Calculations on In on Ge's site in Ge4SeS3 [P-1] (an ordered alloy, on the 2i site with 3 S neighbours at a mean 2.44 Å) with DD-RSH-CAM (remark: a charge may not be stable; this method missed its lab check on levels) yield a zero-phonon line for electron capture in charge state 0 of 0.94 eV, a Franck–Condon shift for electron capture at charge 0 of 0.27 eV, an average phonon energy for electron capture in charge state 0 of 27 meV, a lower bound to the Huang-Rhys S factor for electron capture at a centre in charge state 0 of 9.9, a classical barrier for nonradiative electron capture in the 0 charge state of 0.42 eV and a peak emission energy E_em for electron capture at charge 0 (if radiative) of 0.67 eV.
With r2SCAN meta-GGA, we obtain for the (Mg_Ga–S_O) defect complex in beta-gallium oxide (charge +1, Ga position with CN 6 and d(Ga–O) = 1.94–2.07 Å, plus O position with CN 3 and d(O–Ga) = 1.84–1.94 Å) (remark: such values missed their lab check, which had only other elements) an initial-state ΔBE(Ga 2p) vs. defect-free crystal (single atom at r = 2.6 Å from defect center) of 0.54 eV, an initial-state ΔBE(Ga 2p) vs. defect-free crystal (single atom at r = 2.9 Å from defect center) of 0.87 eV, an initial-state ΔBE(Ga 2p) vs. defect-free crystal (single atom at r = 3.6 Å from defect center) of 0.79 eV, an initial-state ΔBE(Ga 2p) vs. defect-free crystal (single atom at r = 3.8 Å from defect center) of 0.05 eV, an initial-state ΔBE(Ga 2p) vs. defect-free crystal (single atom at r = 3.9 Å from defect center) of -0.01 eV and an initial-state ΔBE(Ga 2p) vs. defect-free crystal (single atom at r = 4.0 Å from defect center) of 0.78 eV.
With r2SCAN meta-GGA, we obtain for an In atom (bonded to 5 O; to 6 O without the defect; 2.66 Å from the defect) at an O vacancy holding one H (charge +1; as H on metal; the missing O was bonded to 4 In; nearest metals In at 1.9 Å, In at 2.2 Å, In at 2.2 Å, In at 2.7 Å and In at 3.4 Å) in a-In2O3 (remark: not checked against measurements; a learned potential made the glass; without the cell's charged background, about 0.2 eV higher per unit of positive charge; with the core hole its sign may differ) an initial-state In 1s binding energy relative to the average for indium in the defect-free film of 0.26 eV and an In 1s binding energy shift without final-state effects, relative to the same atom in the absence of the defect of 0.03 eV.
Calculations on the etch step F2(g) → 2 F (each on 2 Zn) (F2 breaking its F-F bond) on clean wurtzite ZnO(10-10) surface (A_cell = 1.34 nm²) with RPBE//r2SCAN+rVV10 (remark: not checked against measurements) yield a relative energy of the product (separated reactants = 0) of -3.57 eV.